Computed values

We ran DFT (r2SCAN) on the scandium rhenium silicide Sc$_{2}$ReSi$_{2}$ (C2/m) and found that its bulk modulus is 128 GPa.

When ordered Mg$_{0.8}$Cd$_{0.2}$O (C2/m) is calculated with DFT (r2SCAN), the formation energy is -2.57 eV/atom.

We ran DFT (r2SCAN) on Ni5Si4 (P21/m) and found that its bulk modulus is 177 GPa.

When ordered PbZr$_{0.5}$Ti$_{0.5}$O$_{4}$ (P2/c) is calculated with hybrid DFT (HSE06), the calculated least direct gap is 3.37 eV.

We ran DFT (r2SCAN) on the (211) surface of Cu24Al7Te (Pm-3m) and found that its surface energy is 1.41 J/m2.

When TaAg$_{3}$Te$_{2}$Se$_{2}$ (F$\bar{4}$3m) is calculated with hybrid DFT (HSE06), the calculated least direct gap is 2.30 eV and the calculated band gap with spin-orbit coupling is 2.00 eV.

We ran DFT (r2SCAN) on the silver thorium vanadium oxide AgTh$_{2}$V$_{3}$O$_{12}$ (I4$_{1}$/amd) and found that its density is 5.85 g/cm³, its energy above competing phases is -16 meV/atom and its cohesive energy is 6.39 eV/atom.

We ran DFT (r2SCAN) on NbCoRu intermetallic (P6$_{3}$/mmc) and found that its shear modulus is 108 GPa and its Young's modulus is 282 GPa.

When CaMnC (P4/mmm) is calculated with a learned potential, on slabs that it relaxed and DFT didn't, the mean surface energy of the equilibrium shape, from slabs that a learned potential relaxed and DFT didn't is 1.02 J/m², the share of the equilibrium shape on its main form of face, from slabs that a learned potential relaxed and DFT didn't is 34 %, the flatness of the equilibrium shape, from slabs that a learned potential relaxed and DFT didn't is 1, the elongation of the equilibrium shape, from slabs that a learned potential relaxed and DFT didn't is 1.41 and the sphericity of the equilibrium shape, from slabs that a learned potential relaxed and DFT didn't is 0.94.

When LaBi2CuO4Br2 (Cccm) is calculated with hybrid DFT (HSE06), the calculated band gap is 1.90 eV.

We ran r2SCAN+rVV10 on the actinium telluride AcTe$_{2}$ (P2$_{1}$/c) and found that its volume is 34.7 Å³/atom.

We ran DFT (r2SCAN) on MgHfZr4N6 (C2/m) and found that its volume is 11.7 Å³/atom.

We ran r2SCAN+U on TiWO5 (C2/m) and found that its formation energy is -2.60 eV/atom.

When TiSi$_{35}$C$_{36}$ (P3m1) is calculated with HSE06+D3, the volume is 10.1 Å³/atom.

We ran DFT (r2SCAN) on Ti2TcFe (R-3m) and found that its formation energy is -0.37 eV/atom.

When TcTa$_{7}$ZnCu$_{7}$N$_{16}$ (C2/m) is calculated with DFT (r2SCAN), the calculated band gap is 0.61 eV.